Simulation summary

crystal  symmetry  system  theory  ionization potential (IP) [eV]
orthorhombic ordered Sn0.5Si0.5O2  C2221, #20  (110) surface plane, film thickness 10.2 Å  HSE06@PBE  9.71